First-principles data

## NbRu$_{8}$ [#139]
BEEF-vdW results
density of states within about 0.2 eV of the Fermi energy: 1.127 states/eV per atom

## NbMo3 [Immm]
r²SCAN+SOC results
density of states within about 0.2 eV of the Fermi energy: 0.463 states/eV per atom